Computed values

According to optB88-vdW//r2SCAN+rVV10, the reaction GaMe3 → GaMe2* + Me* (GaMe3 = trimethylgallium) at a full inhibitor layer of butanethiol (bound by BuSH → C4H9S* + ½ H2; 5.9 per nm²) on clean (110) surface of molybdenum (1.54 nm² cell) (remark: not checked against measurements; the inhibitors move aside, over an unknown barrier) has a reaction energy from the separated reactants to the adsorbed products of 1.56 eV.